Computed values

Sn2MoTe5 (Cm) was studied in r2SCAN+rVV10, where its density equals 6.75 g/cm³, its energy above competing phases equals 119 meV/atom, its cohesive energy equals 3.32 eV/atom and its states at Fermi level equals 0.47 per eV per atom.